Calculations on the interface of InxGa1−xAs (x = 0.3125) with Al0.875Ga0.125As0.625Sb0.375, coherently strained to (001)-oriented GaAs with HSE06 + spin-orbit coupling yield an Ec(Al0.875Ga0.125As0.625Sb0.375) - Ec(In0.3125Ga0.6875As) of 0.419 eV, an Ev(In0.3125Ga0.6875As) - Ev(Al0.875Ga0.125As0.625Sb0.375) of -0.0896 eV, a computed Eg(In0.3125Ga0.6875As) of 0.878 eV and a computed Eg(Al0.875Ga0.125As0.625Sb0.375) of 1.21 eV.

Calculations on the interface of PbSnO3 with KxNa1−xSbO3 (x = 0.5), coherently strained to (001)-oriented KTaO3 with a dielectric-dependent hybrid + spin-orbit coupling (remark: this method failed a lab check: barrier for electrons) yield an Ec(K0.5Na0.5SbO3) - Ec(PbSnO3) of -2.16 eV.

Calculations on the interface of In0.0625Al0.25Ga0.6875N with AlxGa1−xN (x = 0.1875), coherently strained to (0001)-oriented GaN with HSE06 + spin-orbit coupling yield an Ec(Al0.1875Ga0.8125N) - Ec(In0.0625Al0.25Ga0.6875N) of 0.0988 eV, a computed Eg(In0.0625Al0.25Ga0.6875N) of 3.47 eV and a computed Eg(Al0.1875Ga0.8125N) of 3.57 eV.

Calculations on the interface of ZnxCd1−xSe (x = 0.5) with Hg0.25Zn0.5Cd0.25Se, coherently strained to (001)-oriented InP with HSE06 + spin-orbit coupling yield an Ec(Hg0.25Zn0.5Cd0.25Se) - Ec(Zn0.5Cd0.5Se) of -0.355 eV, an Ev(Zn0.5Cd0.5Se) - Ev(Hg0.25Zn0.5Cd0.25Se) of -0.145 eV, a computed Eg(Zn0.5Cd0.5Se) of 1.75 eV and a computed Eg(Hg0.25Zn0.5Cd0.25Se) of 1.25 eV.

With HSE06 + spin-orbit coupling, we obtain for the interface of In0.625Al0.125Ga0.25As with In0.6875Al0.125Ga0.1875As0.1875P0.8125, coherently strained to (001)-oriented InP an Ec(In0.6875Al0.125Ga0.1875As0.1875P0.8125) - Ec(In0.625Al0.125Ga0.25As) of 0.344 eV, an Ev(In0.625Al0.125Ga0.25As) - Ev(In0.6875Al0.125Ga0.1875As0.1875P0.8125) of 0.320 eV, a computed Eg(In0.625Al0.125Ga0.25As) of 0.730 eV and a computed Eg(In0.6875Al0.125Ga0.1875As0.1875P0.8125) of 1.39 eV.

With HSE06 + spin-orbit coupling, we obtain for the interface of Si1−xGex (x = 0.96875) with Si1−xGex (x = 0.125), coherently strained to (001)-oriented Si an Ec(Si0.875Ge0.125) - Ec(Si0.03125Ge0.96875) of -0.344 eV, an Ev(Si0.03125Ge0.96875) - Ev(Si0.875Ge0.125) of 0.883 eV, a computed Eg(Si0.03125Ge0.96875) of 0.483 eV and a computed Eg(Si0.875Ge0.125) of 1.02 eV.

With HSE06 + spin-orbit coupling, we obtain for the interface of Ge1−xSnx (x = 0.125) with Si1−xGex (x = 0.5625), coherently strained to (001)-oriented Ge0.9Sn0.1 an Ec(Si0.4375Ge0.5625) - Ec(Ge0.875Sn0.125) of -0.131 eV, an Ev(Ge0.875Sn0.125) - Ev(Si0.4375Ge0.5625) of 0.286 eV, a computed Eg(Ge0.875Sn0.125) of 0.280 eV and a computed Eg(Si0.4375Ge0.5625) of 0.435 eV.

With a dielectric-dependent hybrid + spin-orbit coupling, we obtain for the interface of β-(AlxGa1−x)2O3 (x = 0.125) with β-(InxGa1−x)2O3 (x = 0.125), coherently strained to (001)-oriented β-Al0.5In0.25Ga1.25O3 an Ec(β-In0.25Ga1.75O3) - Ec(β-Al0.25Ga1.75O3) of -0.332 eV, a computed Eg(β-Al0.25Ga1.75O3) of 5.15 eV and a computed Eg(β-In0.25Ga1.75O3) of 4.83 eV.

Calculations on Ba0.5Ca0.5Hf0.25Sn0.75O3/BaGeO3 on KNbO3(001) with a dielectric-dependent hybrid + spin-orbit coupling (remark: this method failed a lab check: barrier for electrons) yield an Ec(BaGeO3) - Ec(Ba0.5Ca0.5Hf0.25Sn0.75O3) of -2.75 eV.

Calculations on the interface of ZnSe with MgS1−xTex (x = 0.125), coherently strained to (001)-oriented GaAs with HSE06 + spin-orbit coupling yield an Ec(MgS0.875Te0.125) - Ec(ZnSe) of 0.499 eV, an Ev(ZnSe) - Ev(MgS0.875Te0.125) of 0.584 eV, a computed Eg(ZnSe) of 2.32 eV and a computed Eg(MgS0.875Te0.125) of 3.40 eV.

Calculations on the interface of In0.9375Al0.0625As0.9375Sb0.0625 with In0.6875Al0.3125As0.1875Sb0.8125, coherently strained to (001)-oriented GaSb with HSE06 + spin-orbit coupling yield an Ec(In0.6875Al0.3125As0.1875Sb0.8125) - Ec(In0.9375Al0.0625As0.9375Sb0.0625) of 0.788 eV, an Ev(In0.9375Al0.0625As0.9375Sb0.0625) - Ev(In0.6875Al0.3125As0.1875Sb0.8125) of -0.499 eV, a computed Eg(In0.9375Al0.0625As0.9375Sb0.0625) of 0.298 eV and a computed Eg(In0.6875Al0.3125As0.1875Sb0.8125) of 0.587 eV.

Calculations on GaAs0.9375P0.0625/In0.25Ga0.75P on Al0.375Ga0.625P(110) with HSE06 + spin-orbit coupling yield an Ec(In0.25Ga0.75P) - Ec(GaAs0.9375P0.0625) of 0.0593 eV, an Ev(GaAs0.9375P0.0625) - Ev(In0.25Ga0.75P) of 0.561 eV, a computed Eg(GaAs0.9375P0.0625) of 1.23 eV and a computed Eg(In0.25Ga0.75P) of 1.85 eV.

Calculations on the interface of β-(InxGa1−x)2O3 (x = 0.125) with β-Al0.25In0.25Ga1.5O3, coherently strained to (−201)-oriented β-Ga2O3 with a dielectric-dependent hybrid + spin-orbit coupling yield an Ec(β-Al0.25In0.25Ga1.5O3) - Ec(β-In0.25Ga1.75O3) of 0.155 eV, a computed Eg(β-In0.25Ga1.75O3) of 4.87 eV and a computed Eg(β-Al0.25In0.25Ga1.5O3) of 5.05 eV.

With HSE06 + spin-orbit coupling, we obtain for the interface of CdSe1−xTex (x = 0.6875) with CdTe, coherently strained to (001)-oriented CdTe an Ec(CdTe) - Ec(CdSe0.3125Te0.6875) of 0.284 eV, an Ev(CdSe0.3125Te0.6875) - Ev(CdTe) of -0.0761 eV, a computed Eg(CdSe0.3125Te0.6875) of 1.06 eV and a computed Eg(CdTe) of 1.27 eV.

With HSE06 + spin-orbit coupling, we obtain for the interface of In0.375Al0.4375Ga0.1875As with In0.125Ga0.875As0.375Sb0.625, coherently strained to (001)-oriented InP an Ec(In0.125Ga0.875As0.375Sb0.625) - Ec(In0.375Al0.4375Ga0.1875As) of 0.0297 eV, an Ev(In0.375Al0.4375Ga0.1875As) - Ev(In0.125Ga0.875As0.375Sb0.625) of -0.774 eV, a computed Eg(In0.375Al0.4375Ga0.1875As) of 1.28 eV and a computed Eg(In0.125Ga0.875As0.375Sb0.625) of 0.531 eV.

Calculations on the interface of GaAs with GaP, coherently strained to (001)-oriented GaAs0.5P0.5 with HSE06 + spin-orbit coupling yield an Ec(GaP) - Ec(GaAs) of -0.00180 eV, an Ev(GaAs) - Ev(GaP) of 0.504 eV, a computed Eg(GaAs) of 1.41 eV and a computed Eg(GaP) of 1.91 eV.

Calculations on the interface of MgS0.4375Se0.4375Te0.125 with In0.9375Al0.0625As0.5P0.5, coherently strained to (110)-oriented InP with HSE06 + spin-orbit coupling (remark: this method failed a lab check: barrier for electrons) yield an Ec(In0.9375Al0.0625As0.5P0.5) - Ec(MgS0.4375Se0.4375Te0.125) of -0.820 eV.

With HSE06 + spin-orbit coupling, we obtain for Al0.1875Ga0.8125N/In0.1875Al0.8125N on GaN(0001) an Ec(In0.1875Al0.8125N) - Ec(Al0.1875Ga0.8125N) of 0.0854 eV, a computed Eg(Al0.1875Ga0.8125N) of 3.57 eV and a computed Eg(In0.1875Al0.8125N) of 3.67 eV.

With a dielectric-dependent hybrid + spin-orbit coupling, we obtain for the interface of β-Al0.25In0.5Ga1.25O3 with β-(InxGa1−x)2O3 (x = 0.125), coherently strained to (001)-oriented β-Al0.25In0.5Ga1.25O3 an Ec(β-In0.25Ga1.75O3) - Ec(β-Al0.25In0.5Ga1.25O3) of -0.0641 eV, a computed Eg(β-Al0.25In0.5Ga1.25O3) of 4.53 eV and a computed Eg(β-In0.25Ga1.75O3) of 4.58 eV.

With HSE06 + spin-orbit coupling, we obtain for the interface of ZnxCd1−xSe (x = 0.375) with Hg0.25Zn0.25Mg0.5Se, coherently strained to (001)-oriented InP an Ec(Hg0.25Zn0.25Mg0.5Se) - Ec(Zn0.375Cd0.625Se) of 0.170 eV, an Ev(Zn0.375Cd0.625Se) - Ev(Hg0.25Zn0.25Mg0.5Se) of 0.187 eV, a computed Eg(Zn0.375Cd0.625Se) of 1.62 eV and a computed Eg(Hg0.25Zn0.25Mg0.5Se) of 1.98 eV.

With HSE06 + spin-orbit coupling, we obtain for GaAs0.875P0.125/Al0.125Ga0.875As0.875P0.125 on GaAs(001) an Ec(Al0.125Ga0.875As0.875P0.125) - Ec(GaAs0.875P0.125) of 0.0655 eV, an Ev(GaAs0.875P0.125) - Ev(Al0.125Ga0.875As0.875P0.125) of 0.0726 eV, a computed Eg(GaAs0.875P0.125) of 1.40 eV and a computed Eg(Al0.125Ga0.875As0.875P0.125) of 1.54 eV.

With HSE06 + spin-orbit coupling, we obtain for the interface of GaSb with In0.375Ga0.625As0.5625Sb0.4375, coherently strained to (001)-oriented GaSb an Ec(In0.375Ga0.625As0.5625Sb0.4375) - Ec(GaSb) of -0.553 eV, an Ev(GaSb) - Ev(In0.375Ga0.625As0.5625Sb0.4375) of 0.181 eV, a computed Eg(GaSb) of 0.589 eV and a computed Eg(In0.375Ga0.625As0.5625Sb0.4375) of 0.216 eV.

With HSE06 + spin-orbit coupling, we obtain for Al0.125Ga0.875N/GaN on AlN(0001) an Ec(GaN) - Ec(Al0.125Ga0.875N) of -0.143 eV, a computed Eg(Al0.125Ga0.875N) of 3.58 eV and a computed Eg(GaN) of 3.32 eV.

Calculations on AlAs/In0.25Al0.75As0.3125P0.6875 on GaAs(110) with HSE06 + spin-orbit coupling yield an Ec(In0.25Al0.75As0.3125P0.6875) - Ec(AlAs) of -0.0343 eV, an Ev(AlAs) - Ev(In0.25Al0.75As0.3125P0.6875) of 0.136 eV, a computed Eg(AlAs) of 1.97 eV and a computed Eg(In0.25Al0.75As0.3125P0.6875) of 2.07 eV.